Calculations on a surface O atom (bonded to H and Si, and to Zr of the adsorbate; level with the adsorbate-free surface's top heavy atom) beside the adsorbed product of the step O-Zr(NMe2)3* + H2O → O-Zr(NMe2)2(OH)* + HNMe2 (earlier: Zr(NMe2)4 binds at O-H and loses NMe2 as HNMe2) on (101) surface of α-cristobalite SiO$_{2}$ with a single-silanol density of 4.9 nm⁻² (surface coverage 0.61 nm⁻²) with r²SCAN+rVV10 (remark: the product may have lower forms) yield an internuclear distance of the oxygen-hydrogen bond of 0.97 Å, an internuclear distance of the oxygen-silicon bond of 1.65 Å and an O(surface)-Zr(adsorbate) bond distance of 2.43 Å.